Simulation summary

With r2SCAN, we obtain for Am4Se7S (P1) an EFG Vzz (S) of 1.19 ×10²¹ V/m², an asymmetry parameter η of the S EFG tensor of 0.82, a S quadrupolar coupling magnitude of 1.99 MHz and a highest nuclear quadrupole resonance frequency of sulfur of 1.10 MHz.
Calculations on Y2CuAu (Amm2) with r2SCAN yield an EFG Vzz (Cu) of 3.10 ×10²¹ V/m², an asymmetry parameter η of the Cu EFG tensor of 0.88, a Cu quadrupolar coupling magnitude of 16.5 MHz and a highest nuclear quadrupole resonance frequency of copper of 9.25 MHz.
Calculations on Fe2Pd6Cu (Fmmm) with r2SCAN yield an EFG Vzz (Fe) of -0.72 ×10²¹ V/m², an asymmetry parameter η of the Fe EFG tensor of 0.97, an EFG Vzz (Cu) of -1.51 ×10²¹ V/m², an asymmetry parameter η of the Cu EFG tensor of 0.04, a Cu quadrupolar coupling magnitude of 8.02 MHz and a highest nuclear quadrupole resonance frequency of copper of 4.01 MHz.
With r2SCAN+rVV10, we obtain for KLiCe2Se4 (Cmcm) an EFG Vzz (K) of 0.74 ×10²¹ V/m², an asymmetry parameter η of the K EFG tensor of 0.01, a K quadrupolar coupling magnitude of 1.07 MHz, a highest nuclear quadrupole resonance frequency of potassium of 0.536 MHz, an EFG Vzz (Li) of -0.054 ×10²¹ V/m² and an asymmetry parameter η of the Li EFG tensor of 0.51.
Calculations on Sc3OsZn2 (Cmmm) with r2SCAN yield an EFG Vzz (Zn) of -0.44 ×10²¹ V/m², an asymmetry parameter η of the Zn EFG tensor of 0.29, a Zn quadrupolar coupling magnitude of 1.28 MHz and a highest nuclear quadrupole resonance frequency of zinc of 0.379 MHz.
Calculations on Cs2ReF7 (C2/c) with r2SCAN yield an EFG Vzz (Cs) of 7.33 ×10²¹ V/m², an asymmetry parameter η of the Cs EFG tensor of 0.49, a Cs quadrupolar coupling magnitude of 0.608 MHz, a highest nuclear quadrupole resonance frequency of cesium of 0.127 MHz, an EFG Vzz (Re) of -21.7 ×10²¹ V/m² and an asymmetry parameter η of the Re EFG tensor of 0.35.
With r2SCAN, we obtain for Ba5Ta2O9(O2) (C2/c) an EFG Vzz (Ta) of -4.96 ×10²¹ V/m², an asymmetry parameter η of the Ta EFG tensor of 0.51, a Ta quadrupolar coupling magnitude of 380 MHz and a highest nuclear quadrupole resonance frequency of tantalum of 79.3 MHz.
With r2SCAN, we obtain for Rb2UO4 (I4/mmm) an EFG Vzz (Rb) of -1.73 ×10²¹ V/m², an asymmetry parameter η of the Rb EFG tensor of 0.00, a Rb quadrupolar coupling magnitude of 5.58 MHz, a highest nuclear quadrupole resonance frequency of rubidium of 2.79 MHz, an EFG Vzz (U) of 37.5 ×10²¹ V/m² and an asymmetry parameter η of the U EFG tensor of 0.00.
Calculations on NaInSnBr4 (P21/m) with r2SCAN+rVV10 yield an EFG Vzz (Na) of 0.54 ×10²¹ V/m², an asymmetry parameter η of the Na EFG tensor of 0.53, a Na quadrupolar coupling magnitude of 1.36 MHz, a highest nuclear quadrupole resonance frequency of sodium of 0.714 MHz, an EFG Vzz (In) of -10.2 ×10²¹ V/m² and an asymmetry parameter η of the In EFG tensor of 0.55.
With r2SCAN, we obtain for YAgGe2 (P4/mmm) an EFG Vzz (Y) of -0.55 ×10²¹ V/m², an asymmetry parameter η of the Y EFG tensor of 0.00, an EFG Vzz (Ag) of -0.47 ×10²¹ V/m², an asymmetry parameter η of the Ag EFG tensor of 0.00, an EFG Vzz (Ge) of 14.5 ×10²¹ V/m² and an asymmetry parameter η of the Ge EFG tensor of 0.58.
Calculations on Li3FeAl2O6 (C2/m) with r2SCAN+U yield an EFG Vzz (Fe) of 2.93 ×10²¹ V/m², an asymmetry parameter η of the Fe EFG tensor of 0.11, an EFG Vzz (Al) of 0.42 ×10²¹ V/m², an asymmetry parameter η of the Al EFG tensor of 0.14, an Al quadrupolar coupling magnitude of 1.47 MHz and a highest nuclear quadrupole resonance frequency of aluminum of 0.440 MHz.
With r2SCAN, we obtain for Y3Co2Cu (P4/mmm) an EFG Vzz (Co) of 0.67 ×10²¹ V/m², an asymmetry parameter η of the Co EFG tensor of 0.00, a Co quadrupolar coupling magnitude of 6.85 MHz, a highest nuclear quadrupole resonance frequency of cobalt of 1.47 MHz, an EFG Vzz (Cu) of -2.55 ×10²¹ V/m² and an asymmetry parameter η of the Cu EFG tensor of 0.00.
With r2SCAN, we obtain for RhPt4In (C2/m) an EFG Vzz (Rh) of -3.73 ×10²¹ V/m², an asymmetry parameter η of the Rh EFG tensor of 0.78, an EFG Vzz (In) of -0.82 ×10²¹ V/m², an asymmetry parameter η of the In EFG tensor of 0.40, an In quadrupolar coupling magnitude of 15.3 MHz and a highest nuclear quadrupole resonance frequency of indium of 2.52 MHz.
With r2SCAN, we obtain for YCu2ZnGa (Imm2) an EFG Vzz (Ga) of -1.30 ×10²¹ V/m², an asymmetry parameter η of the Ga EFG tensor of 0.22, a Ga quadrupolar coupling magnitude of 5.36 MHz and a highest nuclear quadrupole resonance frequency of gallium of 2.70 MHz.
With r2SCAN, we obtain for Fe5Zn4 (I4/mmm) an EFG Vzz (Zn) of -2.18 ×10²¹ V/m², an asymmetry parameter η of the Zn EFG tensor of 0.68, a Zn quadrupolar coupling magnitude of 6.44 MHz and a highest nuclear quadrupole resonance frequency of zinc of 1.80 MHz.
With r2SCAN, we obtain for Ba2Rh2Sn3 (C2/m) an EFG Vzz (Ba) of -17.9 ×10²¹ V/m², an asymmetry parameter η of the Ba EFG tensor of 0.40, a Ba quadrupolar coupling magnitude of 102 MHz, a highest nuclear quadrupole resonance frequency of barium of 52.3 MHz, an EFG Vzz (Rh) of 3.80 ×10²¹ V/m² and an asymmetry parameter η of the Rh EFG tensor of 0.56.
Calculations on CsTl2ZnBr5 (I4/mcm) with r2SCAN+rVV10 yield an EFG Vzz (Cs) of -2.06 ×10²¹ V/m², an asymmetry parameter η of the Cs EFG tensor of 0.00, a Cs quadrupolar coupling magnitude of 0.171 MHz, a highest nuclear quadrupole resonance frequency of cesium of 0.037 MHz, an EFG Vzz (Tl) of -8.33 ×10²¹ V/m² and an asymmetry parameter η of the Tl EFG tensor of 0.33.
Calculations on C3H18N3Na3O9S3 (R-3) with r2SCAN+rVV10 yield an EFG Vzz (Na) of 0.55 ×10²¹ V/m², an asymmetry parameter η of the Na EFG tensor of 0.76, a Na quadrupolar coupling magnitude of 1.37 MHz, a highest nuclear quadrupole resonance frequency of sodium of 0.750 MHz, an EFG Vzz (C) of 3.13 ×10²¹ V/m² and an asymmetry parameter η of the C EFG tensor of 0.21.
With r2SCAN, we obtain for BaMgAu4In2 (R-3m) an EFG Vzz (Ba) of -2.39 ×10²¹ V/m², an asymmetry parameter η of the Ba EFG tensor of 0.00, a Ba quadrupolar coupling magnitude of 13.6 MHz, a highest nuclear quadrupole resonance frequency of barium of 6.81 MHz, an EFG Vzz (Mg) of 0.90 ×10²¹ V/m² and an asymmetry parameter η of the Mg EFG tensor of 0.00.
Calculations on lisitsynite (KSi2BO6) with r2SCAN yield an EFG Vzz (K) of -1.46 ×10²¹ V/m², an asymmetry parameter η of the K EFG tensor of 0.59, a K quadrupolar coupling magnitude of 2.14 MHz, a highest nuclear quadrupole resonance frequency of potassium of 1.13 MHz, an EFG Vzz (B) of 0.095 ×10²¹ V/m² and an asymmetry parameter η of the B EFG tensor of 0.68.
Calculations on Ca2IrCu3 (R-3m) with r2SCAN yield an EFG Vzz (Ca) of 1.55 ×10²¹ V/m², an asymmetry parameter η of the Ca EFG tensor of 0.00, a Ca quadrupolar coupling magnitude of 1.53 MHz, a highest nuclear quadrupole resonance frequency of calcium of 0.329 MHz, an EFG Vzz (Cu) of -7.04 ×10²¹ V/m² and an asymmetry parameter η of the Cu EFG tensor of 0.27.
With r2SCAN, we obtain for Ra(OH)Cl (Pnma) an EFG Vzz (Ra) of 10.4 ×10²¹ V/m², an asymmetry parameter η of the Ra EFG tensor of 0.39, an EFG Vzz (O) of 13.5 ×10²¹ V/m², an asymmetry parameter η of the O EFG tensor of 0.01, an O quadrupolar coupling magnitude of 8.35 MHz and a highest nuclear quadrupole resonance frequency of oxygen of 2.50 MHz.
With r2SCAN, we obtain for CsK4ReO6 (C2/m) an EFG Vzz (Cs) of -27.9 ×10²¹ V/m², an asymmetry parameter η of the Cs EFG tensor of 0.21, a Cs quadrupolar coupling magnitude of 2.32 MHz, a highest nuclear quadrupole resonance frequency of cesium of 0.494 MHz, an EFG Vzz (Re) of 2.15 ×10²¹ V/m² and an asymmetry parameter η of the Re EFG tensor of 0.54.
Calculations on CrBON (Pmc21) with r2SCAN yield an EFG Vzz (Cr) of -1.37 ×10²¹ V/m², an asymmetry parameter η of the Cr EFG tensor of 0.04, a Cr quadrupolar coupling magnitude of 4.97 MHz, a highest nuclear quadrupole resonance frequency of chromium of 2.49 MHz, an EFG Vzz (B) of -1.59 ×10²¹ V/m² and an asymmetry parameter η of the B EFG tensor of 0.22.
With r2SCAN+rVV10, we obtain for BiMnSn2Se5 (Cmc21) an EFG Vzz (Bi) of 6.44 ×10²¹ V/m², an asymmetry parameter η of the Bi EFG tensor of 0.65, a Bi quadrupolar coupling magnitude of 65.7 MHz, a highest nuclear quadrupole resonance frequency of bismuth of 10.6 MHz, an EFG Vzz (Mn) of -3.32 ×10²¹ V/m² and an asymmetry parameter η of the Mn EFG tensor of 0.39.
Calculations on K3BiS3 (P213) with r2SCAN+rVV10 yield an EFG Vzz (Bi) of -34.3 ×10²¹ V/m², an asymmetry parameter η of the Bi EFG tensor of 0.00, a Bi quadrupolar coupling magnitude of 350 MHz, a highest nuclear quadrupole resonance frequency of bismuth of 58.3 MHz, an EFG Vzz (S) of 13.4 ×10²¹ V/m² and an asymmetry parameter η of the S EFG tensor of 0.16.
With r2SCAN+U, we obtain for Sr3Fe2(SeO3)6 (R-3c) an EFG Vzz (Sr) of 5.13 ×10²¹ V/m², an asymmetry parameter η of the Sr EFG tensor of 0.96, a Sr quadrupolar coupling magnitude of 37.8 MHz, a highest nuclear quadrupole resonance frequency of strontium of 5.81 MHz, an EFG Vzz (Se) of -36.0 ×10²¹ V/m² and an asymmetry parameter η of the Se EFG tensor of 0.15.
With r2SCAN+U, we obtain for Rb2K3PuO6 (C2/m) an EFG Vzz (Rb) of 9.93 ×10²¹ V/m², an asymmetry parameter η of the Rb EFG tensor of 0.12, a Rb quadrupolar coupling magnitude of 32.1 MHz and a highest nuclear quadrupole resonance frequency of rubidium of 16.1 MHz.
Calculations on Ba2PuS6 (P42/nmc) with r2SCAN+rVV10 yield an EFG Vzz (Ba) of 6.43 ×10²¹ V/m², an asymmetry parameter η of the Ba EFG tensor of 0.41, a Ba quadrupolar coupling magnitude of 36.7 MHz and a highest nuclear quadrupole resonance frequency of barium of 18.8 MHz.
Calculations on ScMg2Au8 (C2/m) with r2SCAN yield an EFG Vzz (Sc) of -0.56 ×10²¹ V/m², an asymmetry parameter η of the Sc EFG tensor of 0.21, a Sc quadrupolar coupling magnitude of 3.00 MHz, a highest nuclear quadrupole resonance frequency of scandium of 0.641 MHz, an EFG Vzz (Mg) of 0.49 ×10²¹ V/m² and an asymmetry parameter η of the Mg EFG tensor of 0.26.
With r2SCAN, we obtain for Ti3Ge (Pmmn) an EFG Vzz (Ge) of 3.83 ×10²¹ V/m², an asymmetry parameter η of the Ge EFG tensor of 0.81, a Ge quadrupolar coupling magnitude of 18.2 MHz and a highest nuclear quadrupole resonance frequency of germanium of 2.86 MHz.
Calculations on KTl2TbCl6 (P21/c) with r2SCAN+rVV10 yield an EFG Vzz (K) of 1.06 ×10²¹ V/m², an asymmetry parameter η of the K EFG tensor of 0.28, a K quadrupolar coupling magnitude of 1.55 MHz, a highest nuclear quadrupole resonance frequency of potassium of 0.786 MHz, an EFG Vzz (Tl) of 4.10 ×10²¹ V/m² and an asymmetry parameter η of the Tl EFG tensor of 0.65.